First-principles data

| crystal | symmetry | system | method | remark | result |
|---|---|---|---|---|---|
| LiScF4 | I41/a | - | r2SCAN | - | calculated band gap 7.00 eV |
| Nb₄Mo₃Ru | Pmmm, #47 | - | r2SCAN | - | plasma energy 6.0 eV; root mean square Fermi speed 0.66 ×10⁶ m/s; coupling weighted logarithmic mean phonon energy 22 meV; coupling weighted root mean square phonon energy 24 meV; lambda times mean square phonon energy 170 meV²; phonon energy below which half of lambda lies 24 meV |
| Ba₃LaIrO₆ | R-3c, #167 | conduction-band electrons | r2SCAN + spin-orbit coupling | - | Seebeck coefficient at 300 K (doping 1e+18 per cm³) -560 μV/K; Seebeck coefficient at 300 K (doping 1e+19 per cm³) -363 μV/K; Seebeck coefficient at 300 K (doping 1e+20 per cm³) -173 μV/K; Seebeck coefficient at 300 K (doping 1e+21 per cm³) -44 μV/K |
| ordered Mg₀.₂Cd₀.₈O | I-4, #82 | conduction-band electrons | HSE06 + spin-orbit coupling | - | Seebeck coefficient at 300 K (doping 1e+18 per cm³) -304 μV/K; Seebeck coefficient at 300 K (doping 1e+19 per cm³) -129 μV/K; Seebeck coefficient at 300 K (doping 1e+20 per cm³) -35 μV/K |
| ordered Hf₀.₂₅Ti₀.₇₅N | Pm-3m, #221 | - | PBEsol + spin-orbit coupling | - | plasma energy 7.7 eV; root mean square Fermi speed 0.74 ×10⁶ m/s; coupling weighted logarithmic mean phonon energy 30 meV; coupling weighted root mean square phonon energy 38 meV; lambda times mean square phonon energy 1100 meV²; phonon energy below which half of lambda lies 27 meV |
| ErBe₁₃ | Fm-3c, #226 | - | r2SCAN | - | phonon energy below which half of the resistivity at 77 K lies 15 meV |
| AgBi2Se3Cl | P21/m | - | r2SCAN + spin-orbit coupling | The undoped crystal's own electrons and holes change the coefficient by 10 μV/K or more up to 10¹⁸ per cm³ at 600 K and up to 10¹⁹ at 900 K, and the second set's often at heavier doping and lower temperature too. Those values hang on the gap, and on giving electrons and holes the same relaxation time. r2SCAN usually makes a gap too narrow. HSE06 gives these bands a gap of 0.81 eV | undoped conductivity over relaxation time (best conducting, 300 K) 0.00017 ×10¹⁸ per Ω m s; undoped conductivity over relaxation time (best conducting, 600 K) 0.083 ×10¹⁸ per Ω m s; undoped conductivity over relaxation time (best conducting, 900 K) 0.84 ×10¹⁸ per Ω m s; undoped conductivity over relaxation time (second, 300 K) 0.00010 ×10¹⁸ per Ω m s; undoped conductivity over relaxation time (second, 600 K) 0.053 ×10¹⁸ per Ω m s; undoped conductivity over relaxation time (second, 900 K) 0.57 ×10¹⁸ per Ω m s |
| PdPtS₂ | Pmmm, #47 | - | r2SCAN + spin-orbit coupling | The undoped crystal's own electrons and holes change the coefficient by 10 μV/K or more up to 10¹⁹ per cm³ at 300 K, up to 10²⁰ at 600 K and up to 10²⁰ at 900 K, and the second set's often at heavier doping and lower temperature too. Those values hang on the gap, and on giving electrons and holes the same relaxation time. r2SCAN usually makes a gap too narrow. HSE06 gives these bands a gap of 0.96 eV | undoped carriers of each sign (300 K) 1.2e+18 per cm³; undoped carriers of each sign (600 K) 2e+19 per cm³; undoped carriers of each sign (900 K) 7.2e+19 per cm³ |